Simulation summary

Formula & Space group & Case & Functional & Remark & Result \\
\hline
SrMgAl3 & I-4m2 & neutral Mg interstitial, 45-atom cell, from the pure elements & optB88-vdW & doubtful: it includes the strain energy of another functional's geometry & formation enthalpy 2.01 eV \\
CaRuIrSi2 & I-4m2 & neutral Ir vacancy, 25-atom cell & rev-vdW-DF2 & - & density of states within about 0.4 eV of the Fermi energy 0.483 states/eV per atom \\
MnFeSi & P3m1 & neutral Si-on-Mn antisite (14-fold site), 36-atom cell & r²SCAN+rVV10 & not the ground state; doubtful: the moment doesn't fit the electron count, so bands are partly filled on this k-mesh & total spin magnetic moment of the cell 9.188 μ_B; maximum spin magnetic moment on a single atom 2.690 μ_B \\
Ni6AgS8 & R-3 & Br incorporated on the S sublattice (Br_S) (next to 1 Ag and 3 Ni), 1/16 substitution & DFT-r2SCAN & - & a-axis length 9.159 Å; unit-cell parameter c 10.21 Å; mean dopant–neighbour distance over the 4 closest atoms 2.607 Å; per-atom volume change ΔV/V_0 2.868 % \\
Cr2AlC & R-3m & (11-20) surface, 4.2 Å film & HSE12s & - & net magnetization 1.60 μ_B/atom \\
tantalum (Ta) & Im-3m & substitutional Na (Na_Ta), 1/32 substitution & BEEF-vdW & - & density of states within about 0.4 eV of the Fermi energy 1.320 states/eV per atom \\
Ti2Pd3 (100) & Cmcm & 14.1 Å thick & DFT-r2SCAN & - & surface energy 1.97 J/m2 \\
SrPb2Te3 & P-3m1 & (11-20) surface, 9.2 Å film & HLE16 & - & computed smallest direct gap 2.263 eV \\
Ba4As & I4/m & neutral Ba interstitial, 25-atom cell & DFT-PBEsol & - & maximum atomic displacement in the host lattice 1.031 Å \\
BiInTe3 & Cm & - & rVV10 & - & computed band gap 0.00 eV \\
Y2Ir3Zn & R-3m & neutral antisite Ir on the Zn sublattice (Ir_Zn), 24-atom supercell, referenced to the pure elements & DFT-PBEsol & - & formation enthalpy -0.47 eV \\
KCu3Se2 & C2/m & Ni incorporated on the Cu sublattice (Ni_Cu) (9-fold site), 1/18 substitution & DFT-PBEsol & doubtful: the moment doesn't fit the electron count, so bands are partly filled on this k-mesh & total spin magnetic moment of the cell 0.676 μ_B; maximum spin magnetic moment on a single atom 0.301 μ_B \\